Calculated properties

LaLuAl₂O₆ in R32, #155
functional: DFT (PBE)
effective mass of electrons: 1.70 m_0

Sr₂SeSO₆ in Pm, #6
functional: DFT (PBEsol)
effective mass of electrons: 0.90 m_0

CdZnSSe in P3m1, #156
functional: LAK
effective mass of electrons: 0.18 m_0

La2WO6 in I-42m
functional: DFT (PBE)
remark: doubtful
effective mass of electrons: 3.66 m_0

GaAl₂B₂As₅ in Imm2, #44, -1% axial strain in the [100] direction
functional: r2SCAN meta-GGA
effective mass of electrons: 0.35 m_0

Ga₃AlS₆ in R3, #146
functional: DFT (PBEsol)
effective mass of electrons: 0.11 m_0

HfZrGe₂O₈ in C2/m, #12, +0.5% axial strain in the [010] direction
functional: r2SCAN meta-GGA
effective mass of electrons: 0.36 m_0

LuAlO3 in C2/m, at 4 GPa
functional: DFT (PBE)
effective mass of electrons: 0.86 m_0

ScNbO₄ in Cmc2₁, #36
functional: DFT (PBE)
remark: doubtful
effective mass of electrons: 1.55 m_0

WMoSe₂Te₂ in P-6m2, #187, biaxially strained by -0.75% in the (0001) plane
functional: DFT-LDA
effective mass of electrons: 0.68 m_0

Mg2CdHgTe4 in Cm
functional: DFT (PBEsol)
effective mass of electrons: 0.10 m_0

Ag₂ClI in P4mm, #99
functional: GFN1-xTB (tight binding)
remark: doubtful: it relaxed to a cell whose proportions differ from the given one's by over 8%
effective mass of electrons: 0.59 m_0

SnZnO₂ in C2/m, #12
functional: r2SCAN meta-GGA
effective mass of electrons: 0.20 m_0

LiSiH3O3 in Pna21
functional: PBE+D3(BJ)
effective mass of electrons: 1.18 m_0

Pb₄Al₂TaNbO₁₂ in I4/mmm, #139
functional: DFT (PBEsol)
remark: doubtful
effective mass of electrons: 0.41 m_0

TaNb₂SbO₁₀ in Pm, #6
functional: TPSS
effective mass of electrons: 0.72 m_0